First-principles data

Q: What does r2SCAN+rVV10 give for Rb₄Tl₂S₅ (P1̄, #2)?
A: The mean Bader basin volume (Rb) is 29.2 Å³, the mean Bader basin volume (Tl) is 24.1 Å³ and the mean Bader basin volume (S) is 36.8 Å³.

Task: estimate the r2SCAN+rVV10 result for C₁₆H₁₂CoN₂O₆ (P2₁/c, #14).
Answer: field gradient Vzz (N) -7.94 ×10²¹ V/m², field gradient's asymmetry (N) 0.05, quadrupole coupling size (N) 3.93 MHz, highest NQR line (N) 3.00 MHz, field gradient Vzz (Co) 10.4 ×10²¹ V/m² and field gradient's asymmetry (Co) 0.72

Q: What does r2SCAN give for PrRu2P2 (I4/mmm)?
A: The electrons per atom (filled shells, Pr 5d) is 2.2, the band centre from the Fermi level (filled shells, Pr 5d) is -2.99 eV, the electrons per atom (filled shells, Ru 4d) is 7.4, the band centre from the Fermi level (filled shells, Ru 4d) is -3.21 eV, the electrons per atom (filled shells, P 3p) is 3.4 and the band centre from the Fermi level (filled shells, P 3p) is -4.96 eV.

Task: estimate the r2SCAN+U result for MnSn₂F₆ (C2/c, #15).
Answer: energy above hull 47 meV/atom, density 4.15 g/cm³ and formation energy with spin-orbit coupling -2.544 eV/atom

Task: estimate the r2SCAN+U result for PbCo2(HPO4)(PO4)(OH)·H2O (P21/m).
Answer: hole mass (along b) 4.0 m_e and hole mass (at 19° from the normal to the ab plane) 27 m_e

Q: What does HSE06 give for SrPb₄Se₅ (Immm, #71)?
A: The calculated least direct gap is 1.35 eV, the calculated band gap with spin-orbit coupling is 0.68 eV and the calculated least direct gap with spin-orbit coupling is 0.68 eV.

Task: estimate the HSE06 result for RbLi4NbO5 (P-1).
Answer: calculated band gap 5.57 eV

Task: estimate the r2SCAN shifted to the HSE06 gap result for CaPbIn2O6 (R3).
Answer: refractive index at 589 nm (across c) 2.20 and refractive index at 589 nm (along c) 2.14